DFT results

Formula; Symmetry; System; Functional; Result
Li₂Ag₄Te₃; #164; gap: HSE06; Meep, on r2SCAN+D4 with the gap of HSE06; "mask's best-focus shift between two pitches 8.7 nm; image contrast of the mask's dense lines 93.8 %"
Nd₄Cd₁₅S₂₁; #157; gap: own, wavelength: 193, period: 100, width: 30, height: 150; r2SCAN with the gap of VASP's r2SCAN, with independent particles; "film n at 193 nm 2.30; extinction coefficient k of the film at 193 nm 1.41"